crystal	system	method	remark	electronic free energy relative to its polar form with 10×10¹³ holes per cm² [meV per 5-atom cell]	electronic free energy relative to its polar form with 3×10¹³ holes per cm² [meV per 5-atom cell]	electronic free energy relative to its polar form with 1×10¹³ holes per cm² [meV per 5-atom cell]	electronic free energy relative to its polar form with no carriers [meV per 5-atom cell]	electronic free energy relative to its polar form with 1×10¹³ electrons per cm² [meV per 5-atom cell]	electronic free energy relative to its polar form with 3×10¹³ electrons per cm² [meV per 5-atom cell]
α-In2Se3-type monolayer of In2S3 at the transition state of uniform polarization reversal	the polar form is taken with its fourfold metal below and sixfold above, doped by two symmetric gates, carriers at 300 K, atoms held fixed	DFT-LDA	not checked against measurements	44.61	32.04	28.78	27.26	28.65	31.41